Computed values

Q: What does GFN1-xTB (tight binding) give for Pt2TiSe6 [P-3m1] (biaxial ε∥ = +1.2%, (0001) plane)?
A: The density of states N(E) averaged over approximately EF ± 0.2 eV is 0.876 states/eV per atom, the energy relative to the unstrained structure is 1.566 meV/atom and the mean in-plane stress σ∥ (positive = tensile) is 1.128 GPa.